Calculated properties

RaAlSi5O2N7(010) (space group P1); r²SCAN (remark: may be polar); surface energy: 1.90 J/m²